First-principles data

Ca₂Ga₁₂Pt₇ (No. 174) by DFT (r2SCAN) => average volume per atom 17.1 A^3/atom